Simulation summary

| Compound | Symmetry | experiment | Theory | Remark | Result |
|---|---|---|---|---|---|
| CoTiO3 | R-3 | density 5 g/cm³ | r2SCAN+U | - | crystal density 4.97 g/cm3; ΔE vs. competing phases -1 meV per atom |
| β1-Cu3Al | - | - | DFT (r2SCAN) | - | crystal density 7.48 g/cm3; E_coh 4.00 eV/atom; density of states at the Fermi level 0.257 per eV per atom |
| CuNiSe2 | P-1 | - | DFT (r2SCAN) | - | bulk modulus 64 GPa |
| Ti3MnB4 | Pm | - | DFT (r2SCAN) | - | modulus of elasticity in shear 192 GPa; tensile modulus 432 GPa |
| FeIr3 | P-6m2 | - | DFT (r2SCAN) | - | total magnetic moment per atom 0.00 Bohr magnetons per atom |
| Rb2K5O2Br3 | I4/mmm | - | DFT (r2SCAN) | - | bulk modulus 19 GPa |
| Ti4C3N | R-3m | - | DFT (r2SCAN) | - | crystal density 5.03 g/cm3; ΔE vs. competing phases 6 meV per atom; E_coh 7.04 eV/atom; density of states at the Fermi level 0.18 per eV per atom |
| CrNiP | Pnma | - | DFT (r2SCAN) | - | crystal density 6.62 g/cm3; ΔE vs. competing phases -121 meV per atom; E_coh 4.45 eV/atom; density of states at the Fermi level 0.15 per eV per atom |
| Mg4VO5 | I4/mmm | - | r2SCAN+U | - | total magnetic moment per atom 0.00 Bohr magnetons per atom |
| S | R-3 | - | CCSD(T) on pairs of molecules (with Hartree-Fock, MP2 and D4 for the rest) | - | lattice energy at the CCSD(T) level 93.9 kJ/mol |
| (2 1 0)-oriented Cr3Si-type Mo3Si surface | - | - | DFT (r2SCAN) | - | work function 4.43 eV |
| Mg4ZnO5 | I4/m | - | G0W0 with the Bethe-Salpeter equation (from r2SCAN) | estimated for the indirect exciton, with the direct one at 6.53 eV | theoretical G0W0+BSE optical gap 5.87 eV |